crystal, symmetry, system, functional, remark, result
H:Si0.5Ge0.5(100)-(2×1) with both atoms of every dimer singly H-terminated, -, "O atom (in C9H21O3Ti; bonded to C and Ti; one of 3 alike) of the adsorbed product of the step Si-H* + Ti(OiPr)4 → Si-Ti(OiPr)3* + iPrOH, at a coverage of 0.82/nm²", r2SCAN on r2SCAN+rVV10 geometries, one random arrangement of the alloy; the product may have lower forms, ground-state Bader charge of O -1.15 e; q_Bader(O) with the core hole (hole charge included) -0.70 e; adsorbate's uptake of Bader electrons in response to core ionisation (overstates the charge transfer) 0.30; initial-state ΔBE(O 1s) range across like atoms (max − min) 0.09 eV
amorphous oxide of In and Zn in the atomic ratio 2:1, -, "In atom (with a share of the trapped electrons; neighbours O at 2.08, 2.09 and 2.28 Å; nearest metal Zn at 2.60 Å; 2.93 Å from the defect) at interstitial H (charge -1; as a hydroxyl; nearest metals Zn at 2.4 Å, In at 2.8 Å, In at 2.9 Å, In at 3.0 Å and In at 3.1 Å)", LAK on r2SCAN geometries, "such values missed their lab check, which had only other elements; a learned potential made the glass; metals trap two of the electrons, and in HSE06 such forms are almost never as stable as charge +1; the sign means little, as η is near 1", C_Q (e²qQ/h) of ¹¹⁵In 359 MHz; asymmetry parameter η of the electric field gradient tensor 0.91
the gas-phase dissociation NbCl4(OiPr) → NbCl3(OiPr) + Cl, -, -, r2SCAN-D4//ωB97X-D3(BJ), not checked against measurements, BDE(0 K) 3.46 eV
gaseous ZrPh(OMe)3, -, name: trimethoxo(phenyl)zirconium, B2GP-PLYP-D3(BJ)//ωB97X-D3(BJ), not checked against measurements, IE_v 8.55 eV; AIE (cation rearranges) 7.59 eV
4H-SiC, -, "pair made of the C self-interstitial and a vanadium dopant on a Si site, 4H polytype, charge 0, spin 1/2, on the quasi-cubic site of Si, about Cs symmetry, nucleus: C with 1 C at 1.34 Å, 2 Si at 1.85 Å and 1 V at 2.04 Å, 2.04 Å from the atom with the most spin", DD-PBE0 on HSE06 geometries, -, A_iso(¹³C) -18.8 MHz; axial component b of the carbon-13 hyperfine tensor (A∥ = a + 2b) 8.08 MHz; Voronoi atomic spin population ρ 0.043 electrons
6-fold site of α-AlF3(01-12), -, "ligand transfer F* + SiHCl(CH3)2 → H* + SiFCl(CH3)2, which hands H to a top Al atom (originally bonded to 6 F), 1.92 nm^2 surface supercell", ωB97M-V//r2SCAN+rVV10, r2SCAN+rVV10 missed its lab check on barriers; a higher saddle may lie on the way; a lower path may exist; the barrier may be largely the molecule's release from another site, barrier height measured from the adsorbed state 1.07 eV; energy of the TS referenced to the separated reactants -0.03 eV; reverse activation energy from the adsorbed products 0.95 eV; overall activation barrier including product desorption (maximum energy increase from any state to a subsequent one) 1.57 eV
amorphous SiO2 with 2.1 OSiMe3 and 2.1 OH groups per nm², -, "one impact of a neutral 50 eV Ar atom, normal incidence at 0 K, aimed 0.1 Å off the highest Si, the path missing an H 1.8 Å above the top by 1.55 Å and a second H 1.9 Å above the top by 1.67 Å", r2SCAN molecular dynamics, "the total energy wasn't well conserved; one trajectory, not a mean; a learned potential made the glass", kinetic energy of all atoms neither sputtered nor reflected at the end of the run (349 fs) 13.79 eV; ΔPE at the last time step (349 fs) 18.95 eV; final energy loss to the surrounding solid through damping after 349 fs 17.08 eV
subsurface interstitial Cl under the Co/Si-terminated CoSi2(110) surface, -, "1.2 Cl atoms/nm², most stable site 2.15 to 4.3 Å deep", rev-vdW-DF2, "metastable, as a structure with a displaced host atom lies over 1 eV lower", "Cl vibrational frequency (lowest of three modes, frozen lattice) 165 cm^-1; median of the three chlorine vibration frequencies in the rigid-lattice approximation 324 cm^-1; vibrational wavenumber of Cl in the frozen host (highest of its three modes) 391 cm^-1"
cleavage of the Si–H bond in the silicon cluster model Si(SiH3)3–H by HF in aqueous solution, -, "explicit solvation by 4 further H2O, 1 mol dm⁻³ etchant, by an associative mechanism", DLPNO-CCSD(T)/CBS//B3LYP-D4 plus ωB97M-V/SMD solvation, this method missed its lab check; the vibrations don't confirm a saddle, free energy of TS1 with respect to the isolated reactants at 25 °C (Si–F formation with 2 H transfers) 103.8 kJ/mol
insertion SiCl4(g) + SiHCl(g) → SiHCl2SiCl3(g), -, -, ωB97X-D3(BJ), -, net atomic charge on the product's reaction-site Si from Hirshfeld population analysis 0.25 e
a free-standing (-111) film of 6 cation layers cut from monoclinic (P21/c) Hf0.5Zr0.5O2, -, "Hf and Zr in alternate planes, bare, doped with 1 Zn for Hf and 1 O vacancy per 44 Å² cell, dopants in the second cation layer", LDA on r2SCAN+rVV10 geometries, not checked against measurements, "incorporation energy of Zn from wurtzite ZnO, with monoclinic HfO2 as by-product 1.821 eV per Zn; change in E_vac(dopant side) − E_vac(far side) due to doping -0.04 eV"
NiSi, Pnma, "randomly placed Hf atoms on Si sites, 3.1 per 100 lattice sites, or 6% of the Si sites", GGA-PBEsol, many defects may have changed form on relaxing, typical Hf–Hf NN distance 4.37 Å; typical nearest-neighbor distance from Hf to Si 2.76 Å; typical nearest-neighbor distance from Hf to Ni 2.45 Å; typical Si–Si NN distance 2.65 Å; typical nearest-neighbor distance from Si to Ni 2.27 Å; typical Ni–Ni NN distance 2.60 Å